RPBE run on Ge dangling bond bonded to two Si atoms and one Ge atom near the interface between SiO2 and fully relaxed Si0.5Ge0.5(001), 1.4 Å into the Si0.5Ge0.5 from interface 1, total charge 0, reaction: Ge-H + H2O → Ge-OH + H2 (remark: one path at one site in one model; not checked against measurements) finished: ΔEIS relative to a lone neutral passivated DB and H2O gas = 0.63 eV, transition-state energy relative to the isolated neutral passivated site and gas-phase H2O = 1.89 eV, final-state energy minus the summed energies of the separate neutral passivated site and gas-phase H2O molecule = 1.02 eV
RPBE//r²SCAN+rVV10 run on α-cristobalite SiO2(101) with a single-silanol density of 4.9 × 10^14 cm⁻², etch step (*O)3Si(OH) + HF(g) + NH3(g) → (*O)2SiF(OH) + *OH + NH3(g) (HF breaking the Si-O back bond, with NH3 as the proton's relay), A = 1.63 nm² per surface cell (remark: not checked against measurements) finished: net reaction energy including product desorption, relative to the separated reactants = 0.65 eV, minimum ΔE_rxn over the sites sampled (separated reactants → separated products) = -0.14 eV
LAK with a full core hole on r²SCAN geometries run on amorphous Ga-Zn oxide (Ga:Zn = 1:1), O atom (neighbours Ga at 1.86 Å (which has 4 O), Ga at 1.87 Å (4 O), Zn at 1.99 Å (4 O)), defect-free, quenched sample 8, rearranged to a lower form, 1 eV broadening, energy scale calibrated to ZnO's measured peak (remark: such values missed their lab check; a learned potential made the glass) finished: onset energy of the oxygen K-edge NEXAFS spectrum at the 0.25 Mb level = 532.63 eV, absorption-weighted mean photon energy ⟨E⟩ at the O K edge from 528 to 548 eV = 538.76 eV, O K-edge XANES peak energy (peak 1 of 3) = 534.1 eV, energy of the 2nd of 3 peaks in the O K-edge XANES = 537.0 eV, O K-edge absorption peak energy (3rd of 3 peaks) = 546.9 eV
r²SCAN+rVV10 with HSE06 band edges run on cubic In3AlAs4 (indium aluminum arsenide) (P-43m), iridium substituting for indium, atomically ordered alloy, growth limit most favourable to defect formation, iridium and indium chemical potentials of -1.1 and -0.44 eV, respectively, measured from the elements (remark: the defect may not keep this charge in a larger cell; not checked against measurements) finished: formation energy (charge +3, Fermi level at VBM) = 3.06 eV, formation energy (charge -2, Fermi level at VBM) = 5.58 eV
r2SCAN meta-GGA run on wz-CdS (P6_3mc) with In substituting on 6.25% of the Cd sites, 1.2×10²¹ cm⁻³, non-SOC calculation, ordered array of charge-neutral dopants, undoped r2SCAN+rVV10 cell parameters (remark: the same calculation in HSE06 missed its lab check; the mass is rough, as the band is strongly mixed) finished: electron effective mass from the plasma frequency = 0.538 m_0, plasma energy Ep without background dielectric screening = 1.79 eV
DD-PBE0 on HSE06 geometries run on monoclinic HfO2, sulfur substituting for oxygen next to tantalum substituting for hafnium, charge -1, spin 1, on the O site with 3 Hf at a mean 2.08 Å, about C1 symmetry, nucleus: Hf with 7 O at 2.06 to 2.25 Å, 3.32 Å from the atom with the most spin finished: integrated spin magnetization in the atom's Voronoi volume = 0.018 electrons
RPBE run on cubic ZnSe (zinc selenide) (F-43m), under (111)[1-10] shear, all other stress components relaxed (remark: not checked against measurements) finished: γ_eng at τ_peak = 38.5 %
HSE06 hybrid DFT run on monoclinic Ga2O3, lithium substituting for gallium next to tin substituting for gallium, ground-state configuration in each charge state (remark: its two charges lie on unlike sites or axes; not checked against measurements) finished: trap level Et − Ev (0/+) = 1.01 eV, ∂(ε(+1/0) − E_VBM)/∂P = -2 meV/GPa, ∂(E_CBM − ε(+1/0))/∂P = 48 meV/GPa
r²SCAN+rVV10 run on one Re atom on free-standing monolayer 1H-MoS2 with Nb in place of one Mo, at its deepest site (remark: a lower state that displaces an atom of the sheet isn't counted) finished: total magnetic moment = 0.0 Bohr magnetons
binary-encounter-Bethe (BEB) theory on G0W0 levels//ωB97X-D3(BJ) run on gaseous CoH(CO), name: carbonylhydridocobalt (remark: not checked against measurements) finished: maximum total electron ionization cross section σ_max = 7.72 Å², position of the maximum in the electron ionisation cross-section = 94 eV
harmonic transition-state theory on r²SCAN+rVV10//rev-vdW-DF2 run on the reaction Pt(MeCp)(CH3)3* → Pt(MeCp)(CH2)(CH3)2* + H* on Pt(111) (remark: the same calculation in rev-vdW-DF2 missed its lab check on barriers; an adsorbate's ring lies on the surface, and has nearly left its metal) finished: log10 of the backward rate constant in site⁻¹ s⁻¹ at 300 °C and unit coverages = -10.3
HSE06 ΔSCF on r²SCAN geometries run on β-Si3N4, hafnium substituting for silicon next to phosphorus substituting for silicon, charge -1, atom: P with 3 N at 1.62 to 1.71 Å and 2 Si at 2.47 Å, part of the defect (remark: such values missed their lab check, which had only other elements) finished: P 2p core-level binding energy shift relative to substitutional P on the Si site in charge state +1 = -3.78 eV